Computed values

r²SCAN run on Sc2ZrCu4Ge4 in Immm finished: field gradient Vzz (Sc) = 1.26 ×10²¹ V/m², field gradient's asymmetry (Sc) = 0.07, quadrupole coupling size (Sc) = 6.70 MHz, highest NQR line (Sc) = 1.44 MHz, field gradient Vzz (Zr) = 2.71 ×10²¹ V/m², field gradient's asymmetry (Zr) = 0.30
r²SCAN run on O12 Ra3 Sr1 W2 Zn2 in R3m finished: field gradient Vzz (Sr) = -1.43 ×10²¹ V/m², field gradient's asymmetry (Sr) = 0.00, quadrupole coupling size (Sr) = 10.5 MHz, highest NQR line (Sr) = 1.76 MHz
r²SCAN+rVV10 run on C₁₀H₁₂N₂O₃S in P-1 finished: field gradient Vzz (S) = 20.0 ×10²¹ V/m², field gradient's asymmetry (S) = 0.82, quadrupole coupling size (S) = 33.6 MHz, highest NQR line (S) = 18.6 MHz
r²SCAN+rVV10 run on Bi2 Cl9 Na3 in P321 finished: field gradient Vzz (Bi) = -7.13 ×10²¹ V/m², field gradient's asymmetry (Bi) = 0.00, quadrupole coupling size (Bi) = 72.7 MHz, highest NQR line (Bi) = 12.1 MHz